Calculations on rhombohedral Li3Al2 in R-3m with revPBE yield a near-Fermi-level density of states (DOS, window half-width ≈ 0.2 eV) of 0.195 states/eV per atom.